{"compound": "Sn3Si5", "space_group": "R3m", "system": "under 8 GPa", "method": "DFT (PBEsol)", "remark": "without LO-TO splitting", "highest-frequency Γ mode without LO–TO splitting [1/cm]": 501}
{"compound": "yttrium scandate", "space_group": "R3c", "method": "HSE06 hybrid DFT", "theoretical smallest direct gap [eV]": 6.262}